Calculated properties

## one F atom replacing one O atom in amorphous Ga-Zn oxide (Ga:Zn atomic ratio 1:1), O site originally coordinated by two Ga (1.85, 1.89 Å) and two Zn (2.12, 2.25 Å), Fermi level at the CBM, relative to ½F₂ and ½O₂
r²SCAN results
remark: a learned potential made the glass; not checked against measurements; one site in one model
energy required to form the defect in charge state +1: -0.37 eV
energy required to form the defect in charge state -1: 0.56 eV

## gaseous Nb(iPr)F4, name: tetrafluoro(isopropyl)niobium
G0W0@ωB97X-D3(BJ)//ωB97X-D3(BJ) results
remark: not checked against measurements
EB of occupied level 13 (numbered from the HOMO, degenerate levels grouped): 16.7 eV
EB of occupied level 14 (numbered from the HOMO, degenerate levels grouped): 16.8 eV
EB of occupied level 15 (numbered from the HOMO, degenerate levels grouped): 17.3 eV
EB of occupied level 16 (numbered from the HOMO, degenerate levels grouped): 19.8 eV
EB of occupied level 17 (numbered from the HOMO, degenerate levels grouped): 23.0 eV
EB of occupied level 18 (numbered from the HOMO, degenerate levels grouped): 25.4 eV

## wurtzite GaN, interstitial aluminum atom (Alᵢ), charge state +1
HSE06 (partly with r²SCAN force constants) + T-matrix results
remark: not checked against measurements; the defect's scattering is probably a little low; a charged defect's resonance can depend on the cell's size; rough, as an atom is too loosely held to be harmonic
lowest resonant phonon-scattering frequency, sharp or broad, from the scattering phase shifts: 1.8 THz

## hydroxylated α-cristobalite SiO₂(101) (single silanols, 4.9 OH/nm²), gain peak (mostly the O-H stretch of OH bonded to Si) in the infrared difference spectrum (after less before, reacting groups only, field normal to the surface, 20 cm-1 line width) of the step O-SiMe3* + WF6 → O-WF5* + SiMe3F (earlier: SiMe3(NMe2) binds at O-H and loses NMe2 as HNMe2), cell area 1.6 nm²
r²SCAN+rVV10 results
remark: such values missed their lab check in r2SCAN+rVV10; the product may have lower forms
harmonic vibrational wavenumber ν̃: 3837 cm-1

## otherwise H-passivated C(111) diamond surface, reaction PH3(g) → PH2* + H* (dissociative adsorption) at two neighbouring top atoms (bare C and bare C), 0.88 nm² surface cell
RPBE//r²SCAN+rVV10 results
remark: r2SCAN+rVV10 missed its lab check on barriers; a spin crossing wasn't calculated; its electronic state is in doubt
Ea from the adsorbed state: 0.06 eV
reverse activation barrier Ea(rev): 2.69 eV
ΔE‡_overall, largest rise from any state to a subsequent one: 0.17 eV

## amorphous indium-zinc oxide (2:1 In:Zn), In atom (bonded to 5 O; 3.69 Å from the defect) at interstitial H (charge -1; as a hydroxyl; nearest metals In at 2.4 Å, In at 2.6 Å, Zn at 2.7 Å, Zn at 2.7 Å and In at 2.8 Å)
r²SCAN results
remark: not checked against measurements; a learned potential made the glass; it may ionize in a larger cell; metals trap two of the electrons, and in HSE06 such forms are almost never as stable as charge +1; without the cell's charged background, about 0.2 eV higher per unit of positive charge; with the core hole its sign may differ
initial-state In 1s core-level binding energy shift relative to the In average in the defect-free film: -0.10 eV
initial-state indium 1s core-electron binding energy minus that of the same atom without the defect: -0.01 eV

## substitutional indium on an tungsten site in a-W₆₄B₂₀N₁₆, mean across local environments, one per site
RPBE on r²SCAN geometries results
remark: not checked against measurements; a learned potential made the glass; only 1 site gave a value; sites were chosen for an easy hop of the host's atom
solute–vacancy binding energy for an adjacent W vacancy (positive = attraction): 0.94 eV
energy barrier for hopping into an adjacent W vacancy: 0.19 eV
activation energy of the vacancy hop relative to that of W itself (difference in barriers minus vacancy binding): -1.53 eV

## the gas-phase oxidative addition Rh(acac)(cod) + N2H4 → Rh(acac)(NH2)2(cod), acac: acetylacetonate, cod: 1,5-cyclooctadiene
r²SCAN-D4//ωB97X-D3(BJ) results
remark: the same calculation in ωB97M-V missed its lab check on activation energies; spin-contaminated
activation enthalpy at 298 K relative to the separated reactants on the singlet surface: 154.3 kJ/mol